[GGA-PBEsol] zinc-blende SnC (space group F-43m, No. 216), (110) surface plane, H-passivated thin film, t = 8.9 Å: ionisation energy = 4.50 eV
[HSE06 hybrid DFT] GeSb2Te4 (space group R3m, No. 160), freestanding sheet, 1L (remark: doubtful): ionisation energy = 5.45 eV
[GGA-PBE] KNaLi2Te2 (space group Pmma), (110) surface, 9.3 Å film: ionisation energy = 4.33 eV
[GGA-PBE] B3 AlP, (110) surface plane, 17.5 Å thin film: ionisation energy = 5.70 eV